- tetragonal (P42/nmc) phase of ZrO2 doped with Sc on 6.25% of cation sites, with 1.56% of the O sites vacant for charge compensation, on a (111) polar-phase template at +2% epitaxial strain, in its own energetically favored orientation, one Zr30Sc2O63 quasirandom configuration: DFT (PBEsol) (remark: the same calculation in r2SCAN+rVV10 missed its lab check; the tetragonal cell is distorted, and is tetragonal only on average) total energy difference with respect to the Pca2_1 ferroelectric film 1.4 meV per formula unit
- Si (Fd-3m, #227), ordered alloy with Sb substituting for 1 of 16 Si atoms, F-43m Si15Sb cell, zero net charge, [111] tensile loading, transverse and shear stresses relaxed: HSE06 on r2SCAN geometries (remark: on a coarse k-mesh that may miss the band edges) E_LUMO − E_HOMO at the r²SCAN σ_max (0 in case of carrier doping by the impurity) 0.00 eV
- polar orthorhombic (Pca21) HfO2 with Al on 6.25% of the cation sites and compensating vacancies on 1.56% of the O sites, (001) film at -3% biaxial strain, one quasi-random Hf30Al2O63 cell: r2SCAN+rVV10 mass density ρ 10.573 g/cm^3, effective polar optical phonon frequency 315 cm-1
- amorphous In-Ga-Zn oxide (In:Ga:Zn = 3:1:2), In atom (neighbours O at 2.09, 2.17, 2.25 and 2.31 Å; H at 2.09 Å; nearest metal In at 2.94 Å; 1.97 Å from the defect) with the most spin in its sphere at an O vacancy holding one H (charge 0; as H on metal; the missing O was bonded to 3 In and 1 Ga; nearest metals In at 2.0 Å, Ga at 2.1 Å, In at 2.2 Å, In at 2.3 Å and Zn at 3.2 Å): LAK on r2SCAN geometries (remark: a learned potential made the glass; it may ionize in a larger cell; this form is never the stable one in HSE06) integrated s spin density within the atom's PAW sphere 0.080 electrons, p-electron spin moment of the atom within its PAW sphere 0.060 electrons, d-projected spin population within the atomic PAW sphere 0.008 electrons